DFT (r2SCAN) gives InGa5N4 [P3m1] a mass density of 6.34 g cm⁻³, a signed distance to the hull of all other phases (positive above) of 128 meV per atom, a cohesive energy (E_coh) of 3.97 eV per atom and a D(EF) of 0.21 per eV per atom.
r2SCAN+rVV10 gives the bismuth thorium telluride BiTh3Te2 [P-3m1, no. 164] a mass density of 11.06 g cm⁻³, a signed distance to the hull of all other phases (positive above) of 7 meV per atom, a cohesive energy (E_coh) of 5.48 eV per atom and a D(EF) of 0.55 per eV per atom.
DFT (r2SCAN) predicts that LaGaN2 [Pmmn] has a mass density of 7.14 g cm⁻³ and a cohesive energy (E_coh) of 5.07 eV per atom.
DFT (r2SCAN) gives LiLu4MgPt4Bi5 [P3m1, no. 156] a mass density of 11.47 g cm⁻³, a signed distance to the hull of all other phases (positive above) of 55 meV per atom, a cohesive energy (E_coh) of 4.58 eV per atom and a D(EF) of 0.028 per eV per atom.
In the lab, ReO2 (Pbcn) shows a density of 11.4 g/cm³ (orthorhombic, high-temperature form). r2SCAN+rVV10 gives the rhenium oxide ReO2 [Pbcn, no. 60] a mass density of 11.70 g cm⁻³, a signed distance to the hull of all other phases (positive above) of -112 meV per atom and a cohesive energy (E_coh) of 6.26 eV per atom.
r2SCAN+U predicts that BaCu2O4 [C2/m] has a mass density of 4.97 g cm⁻³ and a signed distance to the hull of all other phases (positive above) of 41 meV per atom.
DFT (r2SCAN) gives intermetallic Li16Cu5Al11 [I-43m, no. 217] a mass density of 2.62 g cm⁻³, a signed distance to the hull of all other phases (positive above) of 17 meV per atom, a cohesive energy (E_coh) of 2.83 eV per atom and a D(EF) of 0.22 per eV per atom.
DFT (r2SCAN) predicts that the platinum telluride PtTe5 [P2_1/m, no. 11] has a mass density of 6.92 g cm⁻³, a signed distance to the hull of all other phases (positive above) of 90 meV per atom, a cohesive energy (E_coh) of 2.96 eV per atom and a D(EF) of 0.26 per eV per atom.
DFT (r2SCAN) gives intermetallic LiPd2Cu2 [I4/mmm, no. 139] a mass density of 9.01 g cm⁻³, a signed distance to the hull of all other phases (positive above) of 31 meV per atom, a cohesive energy (E_coh) of 3.73 eV per atom and a D(EF) of 0.26 per eV per atom.
DFT (PBEsol) predicts that L10 TaIr has a mass density of 19.85 g cm⁻³, a signed distance to the hull of all other phases (positive above) of -4 meV per atom and a D(EF) of 0.70 per eV per atom.
DFT (r2SCAN) predicts that Co3Ni2 [R-3m] has a mass density of 9.17 g cm⁻³, a signed distance to the hull of all other phases (positive above) of 31 meV per atom, a cohesive energy (E_coh) of 4.69 eV per atom and a D(EF) of 0.89 per eV per atom.
DFT (r2SCAN) gives Li2PdAs [F-43m] a mass density of 5.89 g cm⁻³, a signed distance to the hull of all other phases (positive above) of 9 meV per atom, a cohesive energy (E_coh) of 3.21 eV per atom and a D(EF) of 0.34 per eV per atom.
DFT (r2SCAN) predicts that Nb3S4 [P63/m] has a mass density of 4.95 g cm⁻³, a signed distance to the hull of all other phases (positive above) of -21 meV per atom, a cohesive energy (E_coh) of 5.75 eV per atom and a D(EF) of 0.48 per eV per atom.
DFT (r2SCAN) gives Ca2Si5N8 [Cc] a mass density of 3.07 g cm⁻³, a signed distance to the hull of all other phases (positive above) of -38 meV per atom and a cohesive energy (E_coh) of 5.80 eV per atom.
DFT (r2SCAN) predicts that MoAs2Te2 [P3m1, no. 156] has a mass density of 6.03 g cm⁻³, a signed distance to the hull of all other phases (positive above) of -1 meV per atom and a cohesive energy (E_coh) of 3.36 eV per atom.
DFT (r2SCAN) gives the thallium gallium aluminum telluride Tl2Ga3Al3Te10 [R32, no. 155] a mass density of 5.40 g cm⁻³, a signed distance to the hull of all other phases (positive above) of 4 meV per atom and a cohesive energy (E_coh) of 3.06 eV per atom.
DFT (r2SCAN) predicts that the calcium germanide CaGe2 [P-3m1, no. 164] has a mass density of 4.46 g cm⁻³, a signed distance to the hull of all other phases (positive above) of 26 meV per atom, a cohesive energy (E_coh) of 3.82 eV per atom and a D(EF) of 0.11 per eV per atom.
rev-vdW-DF2 predicts that the sodium nitride Na2N [Cmm2, no. 35] has a mass density of 1.39 g cm⁻³, a signed distance to the hull of all other phases (positive above) of 62 meV per atom and a D(EF) of 0.48 per eV per atom.
DFT (r2SCAN) predicts that the lithium titanium vanadium oxide Li5Ti10VO20 [I-4, no. 82] has a mass density of 4.24 g cm⁻³, a signed distance to the hull of all other phases (positive above) of 38 meV per atom, a cohesive energy (E_coh) of 6.21 eV per atom and a D(EF) of 0.09 per eV per atom.
DFT (r2SCAN) gives the titanium tin oxide TiSn3O8 [Immm, no. 71] a mass density of 6.30 g cm⁻³, a signed distance to the hull of all other phases (positive above) of 28 meV per atom and a cohesive energy (E_coh) of 5.31 eV per atom.
r2SCAN+U gives the aluminum tungsten oxide AlW3O8 [P-1, no. 2] a mass density of 9.15 g cm⁻³ and a signed distance to the hull of all other phases (positive above) of 55 meV per atom.
DFT (r2SCAN) gives Ba2ZrTeO6 [R3m, no. 160] a mass density of 6.27 g cm⁻³ and a cohesive energy (E_coh) of 5.60 eV per atom.
DFT (r2SCAN) gives Rb4Hg3Zn3Ge2Se12 [C2/c] a mass density of 5.18 g cm⁻³, a signed distance to the hull of all other phases (positive above) of 12 meV per atom and a cohesive energy (E_coh) of 2.74 eV per atom.
r2SCAN+rVV10 gives PbSnGeSe3 [P3m1] a mass density of 6.76 g cm⁻³, a signed distance to the hull of all other phases (positive above) of 58 meV per atom and a cohesive energy (E_coh) of 3.53 eV per atom.